According to r2SCAN meta-GGA, monoclinic Ca2CuGa (No. 11) has an interband part of Im ε(ω) at a photon energy of 0.5 eV of 74, an interband part of Im ε(ω) at a photon energy of 0.75 eV of 56, an interband part of Im ε(ω) at a photon energy of 1 eV of 26, an interband part of Im ε(ω) at a photon energy of 1.25 eV of 18, an interband part of Im ε(ω) at a photon energy of 1.5 eV of 16 and an interband part of Im ε(ω) at a photon energy of 2 eV of 9.0.
At the r2SCAN meta-GGA level, Sc6Te2S (C2/m) shows an interband part of Im ε(ω) at a photon energy of 3 eV of 8.2 and an interband part of Im ε(ω) at a photon energy of 5 eV of 7.4.
According to r2SCAN meta-GGA, hexagonal Al3AuTi2 (No. 194) has an interband part of Im ε(ω) at a photon energy of 3 eV of 12 and an interband part of Im ε(ω) at a photon energy of 5 eV of 15.
According to r2SCAN meta-GGA, Sr2CaSn8 (C2/m) has an interband part of Im ε(ω) at a photon energy of 0.5 eV of 54, an interband part of Im ε(ω) at a photon energy of 0.75 eV of 44, an interband part of Im ε(ω) at a photon energy of 1 eV of 38, an interband part of Im ε(ω) at a photon energy of 1.25 eV of 30, an interband part of Im ε(ω) at a photon energy of 1.5 eV of 26 and an interband part of Im ε(ω) at a photon energy of 2 eV of 24.
At the r2SCAN meta-GGA level, EuAgSeF (P4/nmm) shows an interband part of Im ε(ω) at a photon energy of 3 eV of 1.9 and an interband part of Im ε(ω) at a photon energy of 5 eV of 7.4.
According to r²SCAN+rVV10, monoclinic K3P2Pt (No. 15) has an interband part of Im ε(ω) at a photon energy of 0.5 eV of 0.25, an interband part of Im ε(ω) at a photon energy of 0.75 eV of 0.07, an interband part of Im ε(ω) at a photon energy of 1 eV of 0.46, an interband part of Im ε(ω) at a photon energy of 1.25 eV of 0.90, an interband part of Im ε(ω) at a photon energy of 1.5 eV of 1.5 and an interband part of Im ε(ω) at a photon energy of 2 eV of 5.2.
At the r2SCAN meta-GGA level, orthorhombic AlGaMg (No. 62) shows an interband part of Im ε(ω) at a photon energy of 3 eV of 19 and an interband part of Im ε(ω) at a photon energy of 5 eV of 3.2.
According to r2SCAN meta-GGA, tetragonal Ge2Rh5Sc2Zn (No. 127) has an interband part of Im ε(ω) at a photon energy of 3 eV of 13 and an interband part of Im ε(ω) at a photon energy of 5 eV of 7.2.